DFT results

Calculations on P incorporated on the O sublattice in Mg1 O1 in Fm-3m, #225 (+2 charge state, S = 1/2, symmetry close to C2) with PBEsol on HSE06 geometries (remark: this charge is never the stable one) yield an integrated spin density summed over all Mg sites of 0.14 electrons, an integrated spin density summed over all O sites of 0.35 electrons and an integrated spin density summed over all P sites of 0.52 electrons.
Calculations on a pair made of a N vacancy and Mg incorporated on the Si sublattice in beta-Si$_{3}$N$_{4}$ in P6$_{3}$/m, #176 (defect charge -2, S = 1/2, N position (3 × Si, d$_{avg}$ = 1.73 Å), ~Cs point symmetry) with PBEsol on HSE06 geometries yield an integrated spin density summed over all Mg sites of 0.08 electrons, an integrated spin density summed over all N sites of 0.29 electrons and an integrated spin density summed over all Si sites of 0.63 electrons.
Calculations on Mg incorporated on the Sn sublattice in tetragonal rutile SnO$_{2}$ (charge 0, spin 1, about C2v symmetry) with HSE06 hybrid DFT yield an integrated spin density summed over all Mg sites of -0.01 electrons, an integrated spin density summed over all O sites of 2.04 electrons and an integrated spin density summed over all Sn sites of -0.03 electrons.
Calculations on substitutional Mg in diamond cubic Si (charge state 0, S = 1, approximately C_3v symmetry) with HSE06 hybrid DFT yield an integrated spin density summed over all Mg sites of 0.23 electrons and an integrated spin density summed over all Si sites of 1.77 electrons.